With HSE06 hybrid DFT, we obtain for MgAg2SiSSe3(010) surface (No. 8) (d_slab = 4.1 Å) an average nearest-neighbor distance ⟨dNN⟩ of 2.345 Å, a film thickness (nucleus to nucleus) of 3.706 Å and a minimum atomic pair distance r_min of 2.159 Å.
Calculations on Ga3Al2P3Sb2(11-20) surface (No. 160) (d_slab = 6.1 Å) with r2SCAN meta-GGA yield an average nearest-neighbor distance ⟨dNN⟩ of 2.405 Å, a film thickness (nucleus to nucleus) of 4.946 Å and a minimum atomic pair distance r_min of 2.318 Å.
With r2SCAN meta-GGA, we obtain for the (101) surface of SrRh2Sn2 (I4/mmm) (8.2 Å film) an average nearest-neighbor distance ⟨dNN⟩ of 2.646 Å, a film thickness (nucleus to nucleus) of 7.592 Å and a minimum atomic pair distance r_min of 2.472 Å.
With r2SCAN meta-GGA, we obtain for CoPSe(001) surface (No. 198) (d_slab = 8.3 Å) an average nearest-neighbor distance ⟨dNN⟩ of 2.224 Å, a film thickness (nucleus to nucleus) of 6.973 Å and a minimum atomic pair distance r_min of 2.135 Å.